| Formula | Space group | Method | Remark | Enthalpy of formation [eV per atom] |
|---|---|---|---|---|
| ordered Hf$_{0.25}$Zr$_{0.5}$Ti$_{0.25}$S$_{2}$ | P3m1 | DFT-LDA | doubtful: it includes the strain energy of another functional's geometry | -1.6 |
| WReS3Se | P3m1, #156 | MACE-MPA-0 (machine-learned potential) | doubtful: it includes the strain energy of another functional's geometry | -0.5 |
| Eu$_{2}$OTe | R-3m | MACE-MPA-0 (machine-learned potential) | - | -2.1 |
| NaCdBO3 | C2/c | SevenNet-l3i5+D3(BJ) (machine-learned potential) | - | -1.8 |
| ordered SrHf$_{0.5}$Zr$_{0.5}$O$_{3}$ | P4/mcc | DFT-LDA | - | -3.9 |
| Br$_{6}$PbRb$_{2}$Sr | P2$_{1}$/c | r²SCAN | doubtful: it includes the strain energy of another functional's geometry | -2.0 |
| Ga4Al3Sb7 | R3m | DFT-LDA | - | -0.2 |
| Al$_{2}$As$_{2}$In$_{2}$NSb | Pmm2 | PBE+D4 | - | -0.1 |
| IrPdPt$_{2}$Si$_{4}$ | Pm | LAK | doubtful: it includes the strain energy of another functional's geometry | -0.6 |
| Y2In3BN6 | Cm | GGA-PBE | - | -0.4 |
| Au2CdMnCl6 | R3 | GGA-PBE | doubtful: it includes the strain energy of another functional's geometry | -0.6 |
| cadmium thiogallate (CdGa$_{2}$S$_{4}$) | Fd-3m | optB88-vdW | - | -0.8 |
| Co$_{2}$FeNi | P4/mmm | GGA-PBEsol | - | 0.0 |
| Y2PBrCl2 | Pmmm | GGA-PBEsol | - | -1.7 |
| CPbPtSn | P3m1 | GGA-PBEsol | doubtful: it includes the strain energy of another functional's geometry | 0.6 |
| ordered FeSn$_{0.25}$Si$_{0.75}$ | R3 | GGA-PBE | - | -0.2 |